Calculated properties

Q: What does DD-PBE0 on HSE06 geometries give for substitutional copper on the hafnium site (Cu(Hf)) in monoclinic HfO2 [P2_1/c, monoclinic] (charge -2, spin 1/2, about C1 symmetry, nucleus: Hf with 7 O at 1.99 to 2.27 Å, 3.73 Å from the atom with the most spin) (remark: hardly checked against measurements for such a metal; the isotropic part lacks core polarization)?
A: The Hf-177 isotropic HFCC is 6.32 MHz and the axial hyperfine constant b of hafnium-177 with A∥ = a + 2b is 0.63 MHz.